{"formula": "α-Al2O3", "sg": "R-3c", "case": "vacancy of Al, charge +2, spin 3/2, about C1 symmetry, nucleus: Al with 6 O at 1.82 to 2.00 Å, 3.49 Å from the atom with the most spin", "xc": "DD-PBE0 on HSE06 geometries", "remark": "a lower, rearranged state exists; the state is in doubt; the isotropic part lacks core polarization", "isotropic ²⁷Al hyperfine coupling a [MHz]": -9.43, "axial ²⁷Al hyperfine coupling b (A∥ = a + 2b) [MHz]": 0.47}
{"formula": "aluminum nitride", "case": "Hᵢ-V_Al complex, charge -1, spin 1/2, about Cs symmetry, nucleus: Al with 4 N at 1.87 to 1.90 Å, 1.87 Å from the atom with the most spin", "xc": "PBEsol on HSE06 geometries", "remark": "the isotropic part lacks core polarization", "isotropic ²⁷Al hyperfine coupling a [MHz]": -19.6, "axial ²⁷Al hyperfine coupling b (A∥ = a + 2b) [MHz]": 0.97}
{"formula": "silicon", "case": "Ga_Si-Al_Si complex, charge -1, spin 1/2, about C3v symmetry, nucleus: Al with 3 Si at 2.41 Å and 1 Ga at 2.60 Å, part of the defect, 2.6 Å from the atom with the most spin", "xc": "r²SCAN on HSE06 geometries", "remark": "the isotropic part lacks core polarization", "isotropic ²⁷Al hyperfine coupling a [MHz]": 67.1, "axial ²⁷Al hyperfine coupling b (A∥ = a + 2b) [MHz]": 29.4}